Computed values

DD-r2SCAN predicts that a Hf-on-Al substitution neighboring an interstitial H atom in theta-Al2O3 (lowest-energy configuration for each charge state) (remark: not checked against measurements) has an algebraically smallest eigenvalue of Pij, the elastic dipole tensor, in the 0 charge state (positive if the crystal expands) of 14.1 eV, an intermediate eigenvalue of the elastic dipole tensor in charge state 0 (positive for lattice expansion) of 20.5 eV and a largest principal value of the elastic dipole tensor in charge state 0 (positive for lattice expansion) of 21.4 eV.
DD-r2SCAN predicts that Lu on Hf's site next to Ta on Hf's site in monoclinic HfO2 (P21/c) (in its lowest form at each charge) (remark: the supercell may bias an open shell's anisotropy; not checked against measurements) has an algebraically smallest eigenvalue of Pij, the elastic dipole tensor, in the -1 charge state with EF at the valence-band edge (positive if the crystal expands) of 2.9 eV, a middle eigenvalue of the elastic dipole tensor, charge state -1, EF at the valence band maximum (positive for lattice expansion) of 3.6 eV and a largest elastic dipole eigenvalue at charge -1, Fermi energy at the valence-band maximum (positive if the lattice expands) of 8.3 eV.
DFT (r2SCAN) gives a Li-on-Ga substitution neighboring an interstitial Li atom in GaN (lowest-energy configuration for each charge state) (remark: not checked against measurements) an algebraically smallest eigenvalue of Pij, the elastic dipole tensor, in the +1 charge state with EF at the valence-band edge (positive if the crystal expands) of 3.2 eV, a middle eigenvalue of the elastic dipole tensor, charge state +1, EF at the valence band maximum (positive for lattice expansion) of 7.4 eV and a largest elastic dipole eigenvalue at charge +1, Fermi energy at the valence-band maximum (positive if the lattice expands) of 9.7 eV.